Calculated properties

With SevenNet-l3i5 (machine-learned potential), we obtain for Ta2Ni7 [#12] an atomic volume of 12.0 Å³/atom.